RbMg4Sb3 (P4/mmm); r2SCAN+D4; effective mass of electrons: 0.37 m₀
Sc3In2Al2N7 (R-3m), -1% biaxial strain in the (0001) plane; PBE0; calculated band gap: 2.37 eV
Al₄P₂AsSb (Amm2, No. 38), +1.5% equibiaxial strain in (001), other strain components zero; DFT-PBEsol; strain-induced change in total energy: 5.075 meV per atom; direction-averaged in-plane stress σip (positive for tension): 2.303 GPa
CrGeN2 (P63/mmc); DFT (LDA); average volume per atom: 9.7 A^3/atom
CuSiO₃ (Pmma, No. 51), +3% axial strain in the [010] direction; LDA+U (remark: not the ground state); maximum local spin moment: 0.701 Bohr magnetons
Sr₂TiPbO₆ (Fm3̄m, No. 225); MACE-MPA-0 (machine-learned potential); arithmetic mean of the Voigt and Reuss shear moduli: 68.92 GPa; isotropic Young's modulus in the Voigt–Reuss–Hill (VRH) scheme: 177.4 GPa; C11: 253.3 GPa; C12: 81.74 GPa; C44: 59.51 GPa; isotropic Poisson ratio (VRH): 0.287
Ca₃SeC₃ (Cmmm, No. 65), +1.5% axial strain in the [010] direction; DFT (r2SCAN); wavenumber of the lowest-lying optical phonon at the Brillouin zone centre (negative if imaginary): 61.02 1/cm
KScS₂ (P3̄m1, No. 164); DFT-PBEsol; effective mass of electrons: 0.77 m₀